When a nearest-neighbor Ga_Al–V_Al pair in AlN (spin-3/2 center with charge 0, near-Cs symmetry) is calculated with PBEsol on HSE06 geometries, the net unpaired spin on all aluminum atoms combined is 0.06 electrons, the net unpaired spin on all gallium atoms combined is 0.00 electrons and the net unpaired spin on all nitrogen atoms combined is 2.94 electrons.
When a nearest-neighbor Al_Zr–La_Zr pair in ordered Hf0.5Zr0.5O2 in Pc (ferroelectric orthorhombic phase with alternating (001) planes of Hf and Zr, q = -1, S = 1/2, near-C1 symmetry) is calculated with DD-PBE0 on HSE06 geometries (remark: this charge is never the stable one), the net unpaired spin on all aluminum atoms combined is -0.01 electrons, the net unpaired spin on all hafnium atoms combined is -0.01 electrons, the net unpaired spin on all lanthanum atoms combined is 0.02 electrons, the net unpaired spin on all oxygen atoms combined is 1.00 electrons and the net unpaired spin on all zirconium atoms combined is -0.01 electrons.
When Ir on Al's site in alpha-Al2O3 in R-3c (charge -2, spin 1, about C3 symmetry) is calculated with PBEsol on HSE06 geometries (remark: this charge is never the stable one), the net unpaired spin on all aluminum atoms combined is 0.02 electrons, the net unpaired spin on all iridium atoms combined is 1.45 electrons and the net unpaired spin on all oxygen atoms combined is 0.53 electrons.
When a nearest-neighbor Al_Si–H_i pair in hafnon (HfSiO4) (defect charge +1, electron spin 1/2, point symmetry ~C1) is calculated with HSE, the net unpaired spin on all aluminum atoms combined is 0.00 electrons, the net unpaired spin on all hydrogen atoms combined is 0.00 electrons, the net unpaired spin on all hafnium atoms combined is -0.02 electrons, the net unpaired spin on all oxygen atoms combined is 1.02 electrons and the net unpaired spin on all silicon atoms combined is 0.00 electrons.
When a nearest-neighbor Al_Zr–Sc_Zr pair in monoclinic ZrO2 in P2_1/c (defect charge -1, electron spin 1/2, point symmetry ~C1) is calculated with PBEsol on HSE06 geometries (remark: this charge is never the stable one), the net unpaired spin on all aluminum atoms combined is -0.01 electrons, the net unpaired spin on all oxygen atoms combined is 1.04 electrons, the net unpaired spin on all scandium atoms combined is -0.01 electrons and the net unpaired spin on all zirconium atoms combined is -0.02 electrons.
When Al on Ge's site next to Si on Ge's site in rutile GeO2 in P42/mnm (charge 0, spin 1/2, about Cs symmetry) is calculated with HSE, the net unpaired spin on all aluminum atoms combined is -0.01 electrons, the net unpaired spin on all germanium atoms combined is -0.01 electrons, the net unpaired spin on all oxygen atoms combined is 1.03 electrons and the net unpaired spin on all silicon atoms combined is -0.01 electrons.
When a nearest-neighbor Al_Hf–H_i pair in polar orthorhombic HfO2 in Pca2_1 (defect charge -1, electron spin 1/2, point symmetry ~C1) is calculated with DD-PBE0 on HSE06 geometries (remark: this charge is never the stable one; the electron may be partly the host's own), the net unpaired spin on all aluminum atoms combined is 0.00 electrons, the net unpaired spin on all hydrogen atoms combined is 0.01 electrons, the net unpaired spin on all hafnium atoms combined is 0.63 electrons and the net unpaired spin on all oxygen atoms combined is 0.36 electrons.